r2SCAN+rVV10 predicts that SnLa₄As₂Se (#10) has a G-modulus of 36.5 GPa, an elastic modulus (E) of 92.2 GPa, a ν of 0.26, a crystal density of 6.13 g/cc, an incompressibility K of 64.7 GPa and an elastic anisotropy (universal index) of 1.4.
DFT-r2SCAN predicts that MnCu₂SbS₄ (#121) has a G-modulus of 6.1 GPa, an elastic modulus (E) of 17.8 GPa, a ν of 0.46, a crystal density of 4.32 g/cc, an incompressibility K of 66.1 GPa and an elastic anisotropy (universal index) of 4.6.
r2SCAN+rVV10 predicts that hexagonal barium iodide has a G-modulus of 11.4 GPa, an elastic modulus (E) of 30.0 GPa, a ν of 0.31, a crystal density of 5.22 g/cc, an incompressibility K of 26.1 GPa and an elastic anisotropy (universal index) of 0.32. As measured, BaI2 (C23, Pnma) has a density of 5.15 g/cm³.
r2SCAN+rVV10 gives Fe2Te (P-3m1) a G-modulus of 23.3 GPa, an elastic modulus (E) of 59.0 GPa, a ν of 0.26, a crystal density of 6.96 g/cc, an incompressibility K of 35.2 GPa and an elastic anisotropy (universal index) of 2.9.
DFT-r2SCAN gives ScCo3GeC (P6/mmm) a G-modulus of 108 GPa, an elastic modulus (E) of 276 GPa, a ν of 0.28, a crystal density of 7.39 g/cc, an incompressibility K of 210 GPa and an elastic anisotropy (universal index) of 0.44.
DFT-r2SCAN predicts that YMgPt2Si2 (P-3m1) has a G-modulus of 58.2 GPa, an elastic modulus (E) of 153 GPa, a ν of 0.31, a crystal density of 8.86 g/cc, an incompressibility K of 126 GPa and an elastic anisotropy (universal index) of 0.50.
DFT-r2SCAN gives ZnPdZr (#63) a G-modulus of 45.4 GPa, an elastic modulus (E) of 123 GPa, a ν of 0.36, a crystal density of 8.44 g/cc, an incompressibility K of 142 GPa and an elastic anisotropy (universal index) of 0.85.
DFT-r2SCAN predicts that Co₆ScAs₄ (#187) has a G-modulus of 83.6 GPa, an elastic modulus (E) of 214 GPa, a ν of 0.28, a crystal density of 8.17 g/cc, an incompressibility K of 162 GPa and an elastic anisotropy (universal index) of 0.03.
DFT-r2SCAN gives Al₁₄GaAg (#38) a G-modulus of 32.2 GPa, an elastic modulus (E) of 86.4 GPa, a ν of 0.34, a crystal density of 3.58 g/cc, an incompressibility K of 90.2 GPa and an elastic anisotropy (universal index) of 0.09.
r2SCAN+rVV10 predicts that C₆H₁₅ClN₂O (#4) has a G-modulus of 6.7 GPa, an elastic modulus (E) of 17.3 GPa, a ν of 0.29, a crystal density of 1.26 g/cc, an incompressibility K of 12.4 GPa and an elastic anisotropy (universal index) of 0.82.
DFT-r2SCAN predicts that PtPdNi₆ (#123) has a G-modulus of 85.9 GPa, an elastic modulus (E) of 226 GPa, a ν of 0.32, a crystal density of 11.5 g/cc, an incompressibility K of 205 GPa and an elastic anisotropy (universal index) of 0.50.
DFT-r2SCAN gives Ti₅Cu₂S₁₀ (#2) a G-modulus of 37.8 GPa, an elastic modulus (E) of 96.8 GPa, a ν of 0.28, a crystal density of 3.86 g/cc, an incompressibility K of 71.7 GPa and an elastic anisotropy (universal index) of 2.0.